crystal & symmetry & system & method & remark & result \\
\hline
bare Ru(0001) & - & reaction Ta(NMe2)5 → C10H29N5Ta* + H* (by C-H scission; Ta(NMe2)5 = pentakis(dimethylamido)tantalum) at a full inhibitor layer of acetylacetone (enol) (bound by Hacac → C5H7O2* + ½ H2; 2.5 per nm²), 1.57 nm² cell, gas at 10 Pa & transition-state theory on optB88-vdW//r2SCAN+rVV10 & not checked against measurements; a product has no bond to the surface, and might desorb; assumes that the H is carried off; with estimated vibrations & log10(net TOF / s⁻¹) at 150 °C, without competing reactions -5.2; log10(net TOF / s⁻¹) at 250 °C, without competing reactions -5.4; log10(net TOF / s⁻¹) at 350 °C, without competing reactions -5.5 \\
monoclinic InGaZnO4 & P2/m & complex of Hf substituting for In and a missing In atom (Hf_In–v_In), ordered cation distribution, stable (not metastable) configuration for each charge state & HSE06 & not checked against measurements & (1−/2−) defect level above the top of the valence band 1.27 eV; pressure coefficient of ε(-1/-2) − E_V -6 meV/GPa; ∂(E_CBM − ε(-1/-2))/∂P 30 meV/GPa \\
[NbO(C2H4NO2)(OH)2(H2O)](aq) & - & distorted octahedral, singlet, ligand bound by 1 amine N and 1 carboxyl O; ligand, in any protonation state: glycinate & ωB97M-V/SMD//B3LYP-D4 with no outer waters & - & Wiberg bond index (WBI) for Nb–O(carboxyl) 0.48; Nb-N(amine) bond order (Wiberg) 0.33; WBI(Nb–O_oxo) 1.87; WBI of the Nb–O(hydroxide) bond 0.84; Nb–O(water) Wiberg bond order 0.17 \\
gaseous CaCl2 & - & name: calcium dichloride & ωB97X-D3(BJ) & - & harm. freq. (mode 1/4, ascending) 24 cm-1; harm. freq. (mode 2/4, ascending) 34 cm-1; harm. freq. (mode 3/4, ascending) 290 cm-1; harm. freq. (mode 4/4, ascending) 440 cm-1 \\
thermal ALD Ir on Ir(111) (precursor: IrCp(CO)2, reactant: H2O2) & - & doses: 10 Pa for 2 s then 100 Pa for 10 s, with 5 s purges & a mean-field microkinetic model on rev-vdW-DF2 (worse than guessing on published processes) & this model missed its lab check; the precursor already loosens a ligand as it lands; the model has no sink for the precursor's carbon, so any that stays limits growth; no growth of Ir, with solid C favoured; that may be false, as this functional puts deposition too far uphill & net growth per cycle of iridium at a deposition temperature of 100 °C 0.00 atoms/nm² \\
CNH2* on Al-terminated θ-CuAl2(001) & - & - & r2SCAN+rVV10//rev-vdW-DF2 & the same calculation in rev-vdW-DF2 missed its lab check & formation energy taking CH4(g), NH3(g) and H2(g) as reference states 1.87 eV \\
glassy In2O3 & - & In atom (bonded to 5 O; 2.83 Å from the defect) at interstitial H (charge -1; as H on metal; nearest metals In at 1.8 Å, In at 2.0 Å, In at 2.8 Å, In at 3.2 Å and In at 3.3 Å) & r2SCAN & such values missed their lab check, which had only other elements; a learned potential made the glass; usually not the lowest form at this charge & ¹¹⁵In quadrupolar coupling constant C_Q -101 MHz; η_Q 0.83 \\
the gas-phase reaction [ZnH(OEt)]2 → 2 ZnH(OEt) & - & - & ωB97M(2)//PBE0-D3(BJ) & not checked against measurements & ΔH_diss(298 K) 169.4 kJ/mol \\
amorphous indium gallium zinc oxide with an atomic ratio of In:Ga:Zn = 1:2:1 & - & O atom (bonded to 2 In and 2 Zn; 3.83 Å from the defect) at an O vacancy (charge +2; the missing O was bonded to 1 In and 2 Ga; nearest metals Ga at 2.1 Å, In at 2.4 Å, Ga at 2.5 Å, Ga at 3.2 Å and Ga at 3.4 Å) & r2SCAN & such values missed their lab check; a learned potential made the glass & ¹⁷O quadrupole coupling constant (C_Q) -2.21 MHz; η_Q 0.84 \\
attack of F⁻(aq) that cleaves the Zr–O linkage in Zr(OH)3–OSi(OH)3 (a molecular model of zirconium silicate) & - & 3 additional explicit H₂O, etchant at 1 mol L⁻¹, path starting with binding of the new group at the metal center & LC-ωPBE-D3(BJ)/SMD//B3LYP-D4 & this method missed its lab check; the metal has fewer neighbors than in many solids, so may react far more easily than its film; the metal may hold too few waters; ωB97M-V's barriers on metals are below measured ones; forms with a further bridge, which can be much lower, were left out & overall free-energy barrier ΔG‡ (25 °C, largest climb from the reactants or any earlier minimum) 49.1 kJ/mol; log10(k_Eyring/s⁻¹) per bond at 25 °C with 1 mol/L etchant 4.2 \\
orthorhombic Sr2Pt2Cd & Immm & r2SCAN-relaxed structure, a < b < c & r2SCAN & - & product of bulk resistivity and electron mean free path for current along a, with constant mean free path 13.2 ×10⁻¹⁶ Ω m²; product of bulk resistivity and electron mean free path for current along b, with constant mean free path 14.5 ×10⁻¹⁶ Ω m²; ρ₀λ product along c (constant mean free path approximation) 24.6 ×10⁻¹⁶ Ω m²; ρλ (constant λ, from direction-averaged σ) 16.2 ×10⁻¹⁶ Ω m² \\
isolated system of one neutral yttrium atom and one neutral tungsten atom & - & state: lowest found, energy reference: free atoms & scalar-relativistic PBE0 & not checked against measurements; lacks spin-orbit coupling, which matters here & pair interaction energy at an interatomic distance of 1.8 Å 2.275 eV; pair interaction energy at an interatomic distance of 2 Å -0.799 eV; pair interaction energy at an interatomic distance of 2.2 Å -1.667 eV \\
α-Al2O3 & R-3c & interstitial Ru, net spin 2 μB at charge +4 and 1 μB at charge +3 & HISS & the same atoms are lower as another defect; it has rearranged away from the named sites; an unsure charge correction; such barriers missed their lab check, and real ones can be far lower & height of the crossing point above the initial-state minimum in the configuration coordinate diagram, hole capture at q = +3 0.02 eV; Marcus hole-capture barrier, q = +3 0.01 eV \\
ZnS & F-43m & intrinsic stacking fault on (111) & r2SCAN & - & expansion normal to the fault plane 0.019 angstrom; fault-induced potential step ΔV (electron potential energy), crossing towards the cation face 0.022 eV \\
gaseous InH3(CO) & - & name: carbonyltrihydridoindium & PBE0-D3(BJ)//ωB97X-D3(BJ) & not checked against measurements & vertical ionization potential 10.09 eV; adiabatic ionisation potential (AIP) for forming the cation as weakly bound fragments 9.14 eV; adiabatic electron affinity 0.78 eV; E(neutral) − E(anion) at the anion's equilibrium geometry 1.63 eV \\
Ga_Ti in a-Ti42C17N41 & - & averaged over sites & PBEsol on r2SCAN geometries & not checked against measurements; a learned potential made the glass; some hops differ from the host atom's; sites were chosen for an easy hop of the host's atom & impurity–vacancy binding energy with a neighboring V_Ti (positive values mean attraction) 0.47 eV \\
combined attack of HF and H3O⁺ on an Al(OH)2(H2O)-NHAl(OH)2(H2O) cluster representing AlN with Al–N bond rupture in aqueous medium & - & 3 additional explicit water molecules, 1 M preassociated etchant, incoming ligand binds to the metal first & ωB97M-V/SMD//B3LYP-D4 & this method missed its lab check; the metal has fewer neighbors than in many solids, so may react far more easily than its film; the metal may hold too few waters; ωB97M-V's barriers on metals are below measured ones; forms with a further bridge, which can be much lower, were left out & gas-phase electronic contribution to the activation free energy at 25 °C 94.6 kJ/mol; continuum solvation contribution to the Gibbs energy of activation at 25 °C -14.5 kJ/mol; zero-point component ΔE_ZPE of the Gibbs activation energy at 25 °C -3.7 kJ/mol; thermal enthalpy part of the Gibbs energy barrier at 25 °C -1.8 kJ/mol; entropy term (-TΔS) of the free energy barrier at 25 °C 2.4 kJ/mol \\
Si(100)-(2×1), with one H on each dimer atom & - & reaction Si-H* + MoO2Cl2 → Si-Cl* + MoHO2Cl at a full inhibitor layer of butylphosphonic acid (bound by BuPO3H2 + H* → PC4H10O3* + H2; 5.1 per nm²), 1.18 nm² cell, gas at 10 Pa & transition-state theory on rev-vdW-DF2//r2SCAN+rVV10 & not checked against measurements; a higher saddle may lie on the way; from a constrained structure, not a true saddle; the true top may be higher; with estimated vibrations & log10 of the surface reaction rate constant relative to the adsorbed state, k in s⁻¹, T = 400 °C -9.5 \\
an O vacancy holding one H in amorphous In-Ga oxide (In:Ga = 1:2) & - & mean over sites & r2SCAN + transition-state theory & a learned potential made the glass; not checked against measurements & log₁₀ Γ (Γ in s⁻¹), minimum-barrier H hop between metal sites, charge +1, T = 100 °C -5.3; log₁₀ Γ (Γ in s⁻¹), minimum-barrier H hop between metal sites, charge +1, T = 250 °C 0.0; log₁₀ Γ (Γ in s⁻¹), minimum-barrier H hop between metal sites, charge +1, T = 400 °C 3.0 \\
amorphous SiO2 with 4.1 OH/nm² & - & reaction O-H* + Ru(acac)3 → O-Ru(acac)2* + Hacac (Ru(acac)3 = tris(acetylacetonato)ruthenium) at a full inhibitor layer of (dimethylamino)trimethylsilane (bound by SiMe3(NMe2) + H* → SiC3H9* + C2H7N; 2.8 per nm²), less one molecule per cell,, 1.45 nm² surface unit cell & HSE06-D3(BJ)//r2SCAN+rVV10 & not checked against measurements; one patch of a glass that a learned potential made; the slab has a lower form; the top may be a constrained point on the way into the layer & E_TS relative to the separated reactants 1.07 eV \\
rutile (TiO2) & - & Zn substituting for Ti (Zn_Ti), under the most favourable growth conditions for the dopant, Δμ_Zn = -2.35 eV and Δμ_Ti = -7.76 eV relative to the elemental phases & r2SCAN with HSE06 band edges & not checked against measurements & E_f(q = +1, E_F = E_VBM) 3.14 eV; E_f(q = -2, E_F = E_VBM) 4.32 eV; defect formation energy at mid-gap 0.94 eV \\
Si–O bond rupture in the Si(NHSiH3)(OSiH3)(OH)-OSiH3 cluster model of silicon oxynitride on acid hydrolysis by H3O⁺ in aqueous medium & - & with 3 extra explicit water molecules and 1 M etchant, via an associative route & B3LYP-D4/C-PCM & this method missed its lab check & Gibbs energy change at 25 °C on going from the structure at the foot of the ωB97M-V barrier to the one at its top 66.1 kJ/mol \\
Sc adatom on a freestanding 2H-WSe2 monolayer & - & - & r2SCAN+rVV10 & - & ground-state charge for electron chemical potential at midgap 1 e \\
the gas-phase dissociative ionization e⁻ + Pd(PF3)2 → Pd(PF3)⁺ + PF3 + 2 e⁻ & - & - & r2SCAN-D4//ωB97X-D3(BJ) & not checked against measurements & 0 K thermochemical limit for the reaction 10.01 eV \\
N on an outer site of S in free-standing monolayer TiS3 & - & - & r2SCAN+rVV10 & a lower bound, as the guest's own compounds aren't counted; not checked against measurements & neutral-state formation energy, Ti-rich, relative to N2 gas for N 0.23 eV; neutral-state formation energy, S-rich, relative to N2 gas for N 1.72 eV \\
(32-53) twin boundary in A3 Zr & - & - & RPBE & not checked against measurements; a lower structure may exist; may depend on the cell's size & work of separation of the interface 2.62 J/m² \\
organosilicate glass (SiCOH) with one methyl group to each Si (modelled as Si22C22O33H66) & - & one HF molecule, at one cell's bottleneck, centred 0.51 Å from the nearest atom of the undisturbed glass, closest contact H to O 1.57 Å, at the transition state & r2SCAN+rVV10 & the glass is a bond-switching model; a lower path may be missing & QTAIM charge of the molecule -0.05 e; guest molecule bond length 0.960 angstrom; max. glass-atom displacement 2.07 angstrom; strain energy stored in the glass 0.36 eV \\
Cu at the Σ5 (310)[001] symmetric tilt grain boundary in bcc Mo & - & substituting on the most compressed Mo site, one solute atom per 0.78 nm² & r2SCAN & this method missed its lab check & dopant or impurity segregation energy, bulk Mo substitutional site as zero (negative if trapped) 0.02 eV \\
the aqueous cleavage of the Ti-N bond of Ti(OH)3-NH2 (a cluster model of the oxidised surface of a nitride of Ti) by HCl & - & 3 further explicit waters, etchant at 1 mol/L, its parts already together, a path on which the metal first binds the new group & LC-ωPBE-D3(BJ)/SMD//B3LYP-D4 & this method missed its lab check; the change with temperature is unreliable; a lower path may exist; the metal has fewer neighbors than in many solids, so may react far more easily than its film; the metal may hold too few waters; ωB97M-V's barriers on metals are below measured ones & log10 of the pseudo-first-order Eyring rate constant per bond in s⁻¹ at 80 °C and 1 mol/L preassociated etchant -5.1 \\
carbon interstitial at the coincident-site interface joining IrAl(110) to the Ta-terminated WC-type TaN(0001) face & - & areal solute density 1/1.14 nm⁻², commensurate 9:16 surface cells, θ = 5.9°, ε(TaN) = -0.4%, -4.2% & RPBE & the same calculation in r2SCAN missed its lab check; an idealized interface, with no sites tried inside the TaN; the conductor would break within itself first & Rice-Wang change in work of separation per solute atom, solute on the TaN fracture surface (negative if embrittling) -0.91 eV \\
TiF4(ads) + AlH2(ads) → AlH2F(ads) + TiF3(ads) on Al-terminated γ-TiAl(110) & - & - & RPBE//rev-vdW-DF2 & - & activation energy relative to the separately adsorbed reactants 0.63 eV \\
Co at the coincidence interface of Ru(0001) with N-terminated WC-type TaN(0001) & - & substituting for Ru 1.0 Å from the interface plane, one solute atom per 1.01 nm², matched at 16:13 surface cells, rotated by 13.9°, TaN strained by 2.2% and 2.2% & r2SCAN & not checked against measurements; an idealized interface, with no sites tried inside the TaN & dopant or impurity segregation energy, bulk Ru substitutional site as zero (negative if trapped) -0.28 eV \\